DFT results

Q: What does GGA-PBEsol give for an ultrathin sheet of Sn<sub>3</sub>PbSe<sub>4</sub>?
A: The ΔE<sub>mix</sub> vs. isostructural 2D SnSe and 2D PbSe is 2.280 meV/atom.